DFT results

neutral loss of PF3 on electron ionization of gaseous Co(PF3)3 (products: Co(PF3)2⁺ + PF3 + 2 e⁻) by r²SCAN-D4//ωB97X-D3(BJ) (remark: not checked against measurements) => thermochemical onset at 0 K 8.70 eV
gas-phase ion-pair formation e⁻ + PMe2(NHtBu) → PMe(NHtBu)⁺ + CH3⁻ + e⁻ by PBE0-D3(BJ)//ωB97X-D3(BJ) (remark: not checked against measurements) => thermochemical onset at 0 K 9.14 eV
dissociative (e,2e) reaction of gas-phase SnBr3 leading to neutral SnBr2 and the Br⁺ ion by B2GP-PLYP-D3(BJ)//ωB97X-D3(BJ) (remark: not checked against measurements) => thermochemical onset at 0 K 13.06 eV
the gas-phase ion-pair formation e⁻ + BF3(py) → BF3⁻ + pyridine⁺ + e⁻, py: pyridine by ωB97M-V//ωB97X-D3(BJ) (remark: not checked against measurements) => thermochemical onset at 0 K 10.70 eV